Calculated properties

Li2NiSiO4 [#31] / r2SCAN+U / total magnetic moment per atom 0.00 μ_B/atom
La2Al7 [P-3m1] / r²SCAN / tensile strain at maximum stress 18 % / ideal tensile strength along the c axis 9.42 GPa
Fe21Al2B6 (111) [#225] / r²SCAN / specific surface energy 2.37 J/m²
LaFe9Si4 [#140] / r²SCAN / highest magnetic moment on any atom 2.57 μ_B / saturation magnetisation μ_0M_s 1.33 T / unsigned degree of spin polarisation at EF 5 % / FM stabilisation energy against the most favourable competing order 6 meV per magnetic atom